DFT results

Q: What does r2SCANh give for Ti2ZrTl4O8 in C2/m, #12?
A: The calculated E_g^dir is 3.11 eV, the calculated electronic band gap E_g with SOC included is 3.05 eV, the density ρ is 6.51 g/cc and the energy relative to competing phases is 76 meV/atom.

Task: estimate the DFT (r2SCAN) result for Cd2Si3Se6S2 in P2.
Answer: enthalpy of formation -0.6 eV atom⁻¹

Task: estimate the r2SCAN+rVV10 result for a (201) slab of TaCu2AgTe4 in P-42m, #111.
Answer: surface energy 0.6 J/m²

Task: estimate the DFT (r2SCAN) result for VTiC2 in Pmmn, #59.
Answer: density ρ 5.38 g/cc, energy relative to competing phases 36 meV/atom, cohesive energy per atom 6.90 eV atom⁻¹ and DOS(E_F) 0.42 per eV per atom

Q: What does r2SCAN+U give for Ca2V3O8 in C2/m?
A: The mean free path at which the normalized cumulative κ_ph reaches 0.5 at 300 K in r²SCAN+U BTE calculations is 31.5 nm and the relative weight of four-phonon processes in the scattering of heat-conducting phonons at 300 K (r2SCAN+U Boltzmann transport) is 4.9 %.

Q: What does DFT (r2SCAN) give for HfZrN in Cmmm?
A: The net magnetic moment μ is 0.0 μB per atom.

Q: What does DFT (r2SCAN) give for Cu2Y16P8S7 in P-3m1, #164?
A: The optical transmission window width above the lowest-energy plasmon is 0.00 eV, the width of the energy window where the principal components of Re ε differ in sign is 0.00 eV, the CIELAB chroma C*_ab is 22, the CIELAB L* is 44, the a* (redness/greenness) is -3 and the colour coordinate b* is -22.

Task: estimate the r2SCAN+rVV10 result for NdCs2IO6 in Fm-3m, #225.
Answer: enthalpy of formation -1.8 eV atom⁻¹

Q: What does DFT (r2SCAN) give for KP3 in R3, #146?
A: The net magnetic moment μ is 0.0 μB per atom.

Task: estimate the DFT (r2SCAN) result for Na5(CN2)2(N3) in I4/mmm.
Answer: modulus of elasticity in shear 25 GPa and elastic modulus (E) 64 GPa

Task: estimate the r2SCAN+rVV10 result for Al2GaZn in R-3m, #166.
Answer: calculated energy band gap 0.0 eV

Task: estimate the r2SCAN+U result for Cu2MgTiO4 in C2/m (temperature: 300).
Answer: r2SCAN+U Boltzmann-transport lattice thermal conductivity κ_l along the highest-κ direction at 300 K 14.71 W/m-K, average lattice thermal conductivity of the isotopically pure crystal at 300 K (BTE, r2SCAN+U) 10.50 W/m-K, relative weight of four-phonon processes in the scattering of heat-conducting phonons at 300 K (r2SCAN+U Boltzmann transport) 20.4 %, mean free path at which the normalized cumulative κ_ph reaches 0.5 at 300 K in r²SCAN+U BTE calculations 30.9 nm, κ_L along a at 300 K (BTE, r2SCAN+U) 14.43 W/m-K and κ_lat,b (300 K, BTE, r²SCAN+U) 9.63 W/m-K

Task: estimate the DFT (r2SCAN) result for La3CI6 in P-1, #2.
Answer: enthalpy of formation -1.6 eV atom⁻¹

Q: What does r2SCAN+rVV10 give for Ge3SiH4 in P3m1, #156?
A: The net magnetic moment μ is 0.0 μB per atom.

Task: estimate the DFT (r2SCAN) result for ZrBa2SbO6 in R3, #146.
Answer: density ρ 6.40 g/cc, energy relative to competing phases 51 meV/atom and cohesive energy per atom 5.83 eV atom⁻¹

Task: estimate the DFT (r2SCAN) result for the (170) surface of Ta5Mo4B2 in Cmmm.
Answer: work function φ 4.5 eV

Q: What does DFT (r2SCAN) give for IrBa2H5 in I4mm, #107?
A: The volume is 16 Å^3/atom.

Task: estimate the the Boltzmann equation for a metal (r2SCAN, scaled by Ziman's formula, with PBEsol's spin-orbit correction) result for AlZn2Hf in P4/mmm, #123 (spin-orbit: if heavy).
Answer: ρ_ph(77 K) from Ziman's formula (r2SCAN, with any SOC correction) 1.70 μΩ·cm

Q: What does r2SCAN+rVV10 give for AgAuSiSe3 in P21/c?
A: The bulk elastic modulus is 24 GPa.

Task: estimate the DFT (r2SCAN) result for RhLiO2 in I41/amd, #141.
Answer: calculated energy band gap 0.0 eV

Task: estimate the DFT (r2SCAN) result for MoCr2CN2 in P63mc, #186.
Answer: density ρ 7.09 g/cc, cohesive energy per atom 5.49 eV atom⁻¹ and DOS(E_F) 0.104 per eV per atom

Task: estimate the DFT (r2SCAN) result for MgGa2HfN4 in R-3m.
Answer: modulus of elasticity in shear 108 GPa and elastic modulus (E) 271 GPa

Q: What does r2SCAN+rVV10 give for NbTiTe3 in Cm, #8?
A: The enthalpy of formation is -0.7 eV atom⁻¹.

Task: estimate the DFT (r2SCAN) result for a (110) slab of Nb13ScN in P4/mmm, #123.
Answer: surface energy 2.1 J/m²